Calculated properties

## Cu2Pb3CdO6 in P4mm
HSE results
remark: doubtful
largest local magnetic moment (spin contribution): 0.637 μB